First-principles data

monoclinic hafnium(IV) oxide, point defect Ta$_{i}$, charge +2, spin 1/2, about C1 symmetry, nucleus: O with 1 Ta at 2.12 Å and 4 Hf at 2.13 to 2.44 Å, 2.12 Å from the atom with the most spin; r²SCAN on HSE06 geometries; spin-up minus spin-down electron count in the atom's Voronoi cell: 0.025 electrons
4H-SiC in P63mc, N on C's site next to O on C's site, 4H polytype, charge 0, spin 1/2, on the hexagonal site of C and the quasi-cubic site of C, about Cs symmetry, nucleus: Si with 4 C at 1.87 to 1.90 Å, 3.1 Å from the atom with the most spin, mean of 2 alike; HSE06 (remark: this charge is never the stable one); spin-up minus spin-down electron count in the atom's Voronoi cell: 0.010 electrons; PAW-sphere s spin population of the atom: 0.004 electrons; p-projected spin magnetization within the atom's PAW sphere: 0.002 electrons; integrated d spin density inside the atomic PAW sphere: 0.001 electrons
β-trisilicon tetranitride, (H$_{i}$–v$_{N}$) defect complex, charge -3, spin 1/2, on the N site with 3 Si at a mean 1.74 Å, about Cs symmetry, nucleus: Si with 4 N at 1.69 to 1.77 Å, 3.41 Å from the atom with the most spin; HSE06; spin-up minus spin-down electron count in the atom's Voronoi cell: 0.014 electrons; PAW-sphere s spin population of the atom: 0.005 electrons; p-projected spin magnetization within the atom's PAW sphere: 0.005 electrons; integrated d spin density inside the atomic PAW sphere: 0.002 electrons
Si (elemental silicon), point defect Sc$_{i}$, charge +1, spin 1, about C3v symmetry, nucleus: Si with 4 Si at 2.31 to 2.44 Å and 1 Sc at 2.55 Å, 2.55 Å from the atom with the most spin; PBEsol on HSE06 geometries (remark: the ground state is unsure); spin-up minus spin-down electron count in the atom's Voronoi cell: 0.046 electrons
α-quartz silicon(IV) oxide, (v$_{O}$–B$_{Si}$) defect complex, charge 0, spin 1/2, about C1 symmetry, nucleus: Si with 3 O at 1.62 to 1.63 Å, with the most spin; r²SCAN on HSE06 geometries; spin-up minus spin-down electron count in the atom's Voronoi cell: 0.698 electrons
zincblende SiGe, (v$_{Si}$–v$_{Ge}$) defect complex, an ordered alloy, charge +1, spin 1/2, about Cs symmetry, nucleus: Si with 4 Ge at 2.39 to 2.42 Å, 3.94 Å from the atom with the most spin, mean of 2 alike; PBEsol on HSE06 geometries; spin-up minus spin-down electron count in the atom's Voronoi cell: 0.019 electrons
HfZrO4 in Pc, Al on Hf's site, polar orthorhombic phase, Hf and Zr in alternate (001) planes, charge 0, spin 1/2, about C1 symmetry, nucleus: Hf with 7 O at 2.04 to 2.27 Å, 3.73 Å from the atom with the most spin; HSE06 (remark: a lower, rearranged state exists); spin-up minus spin-down electron count in the atom's Voronoi cell: -0.001 electrons; integrated d spin density inside the atomic PAW sphere: -0.001 electrons
baddeleyite (zirconium(IV) oxide), (H$_{i}$–N$_{O}$) defect complex, charge -1, spin 1/2, on the O site with 3 Zr at a mean 2.09 Å, about C1 symmetry, nucleus: Zr with 7 O at 2.05 to 2.30 Å, 5.77 Å from the atom with the most spin; PBEsol on HSE06 geometries (remark: this charge is never the stable one); spin-up minus spin-down electron count in the atom's Voronoi cell: 0.014 electrons